Calculated properties

With DFT-r2SCAN, we obtain for an In atom (bonded to 6 O; 3.64 Å from the defect) at interstitial H (charge +1; as a hydroxyl; nearest metals Ga at 2.4 Å, Zn at 2.6 Å, In at 2.7 Å, Ga at 3.2 Å and Zn at 3.3 Å) in low-density amorphous InGaZnO4 (4.75 g/cm³) (remark: not checked against measurements; a learned potential made the glass; includes a lasting rearrangement of the glass; without the cell's charged background, about 0.2 eV higher per unit of positive charge; with the core hole its sign may differ) an In 1s binding energy shift in the initial-state approximation, relative to the In mean in the pristine film of 0.16 eV and an initial-state In 1s core-level shift (CLS) from the same atom's binding energy in the pristine structure of 0.09 eV. With DFT-HSE06, we obtain for the C_O–Hf_Zr pair in monoclinic ZrO2 (charge -1, spin 1/2, on the O site with 4 Zr at a mean 2.21 Å, about C1 symmetry, nucleus: Zr with 6 O at 2.06 to 2.33 Å and 1 C at 2.19 Å, 2.19 Å from the atom with the most spin) (remark: this charge is never the stable one; the isotropic part is numerically unsure by about 3 MHz; the isotropic part lacks core polarization) an isotropic component of the ⁹¹Zr hyperfine tensor of -36.2 MHz. Calculations on the Ge_Si–Sn_Si pair in quartz (SiO2) [P3221] (charge -1, spin 1/2, about C1 symmetry, nucleus: O with 1 Si at 1.58 Å and 1 Sn at 1.98 Å, 1.98 Å from the atom with the most spin) with DFT-HSE06 (remark: a lower, rearranged state exists) yield a ¹⁷O A-tensor eigenvalue of smallest magnitude of -37.8 MHz, a principal component of A(¹⁷O) with the second-largest magnitude of -38.0 MHz, a largest-magnitude principal value of the ¹⁷O hyperfine tensor of -47.0 MHz and a core spin-polarisation contribution to A_iso(¹⁷O) of 1.30 MHz. With DFT-r2SCAN, we obtain for Re diffusion by exchange with a vacancy in hexagonal MoP [P-6m2] (on Mo's site, paired with a vacancy of Mo) (remark: not checked against measurements) an E_b(solute–vacancy), with E_b > 0 for attraction of 0.12 eV. With PBEsol ΔSCF on HSE06 geometries, we obtain for an O atom (bonded to 2 Si at 1.63 to 1.66 Å with an angle of 137°; 3.3 Å from the defect's centre; 0.8 Å into the amorphous SiO2 from the interface) at interstitial H (charge 0; spin moment 1 μB; 2.0 Å into the amorphous SiO2 from the interface) in a stack of SiO2 layer on the (111) surface of silicon (remark: atoms' shifts narrowly missed their lab check; one small model of the interface; the mean of any spin-split line; a bond of the stack has broken) an E_B − ⟨E_B⟩ for O 1s (average taken inside the amorphous SiO2 without the defect) of -1.11 eV. Calculations on the reaction P-O + CH3OH → P-OCH3 + H-O of one molecule with one P-O bond in P-doped silica glass (PSG, atomic P/Si = 1/8, Si32P4O74 supercell) (at one 1.58 Å bond picked for a low transition state, with the attacked P bonded to 4 O, and the leaving O to 1 P and 1 Si at an angle of 137° to the bond) with PBE0-D3(BJ) on r²SCAN+rVV10 geometries (remark: the glass is a bond-switching model; the highest of 2 saddles; the H passes by way of another atom; a higher saddle may lie on the way) yield a calculated band gap E_g at Γ for the transition structure of 7.26 eV. With optB88-vdW on rev-vdW-DF2 geometries, we obtain for an ordered monolayer of the carboxylic acid C13H10O2 (R-COOH → RCOO* + ½ H2, R = biphenyl-4-yl) on pristine Al(111) (remark: this kind of calculation missed its lab check) a packing density with the lowest energy per molecule among 3.63, 4.15 and 4.84 of 4.84 molecules/nm². Calculations on the (21-31) twin in hcp Ru with F atoms at the boundary (substituting for Ru, 3.21 solute atoms per nm²) with r²SCAN + Landauer transport (remark: this method missed its lab check on pure metals' clean boundaries; the solute changed the boundary's structure; may not be converged) yield an added area-specific resistance vs. the undoped boundary of 0.132 fΩ m², an areal resistance of 0.899 fΩ m², an average electron reflection coefficient of 57.7 % and a Landauer–Büttiker conductance per unit area of 0.6413 ×10¹⁵ S/m².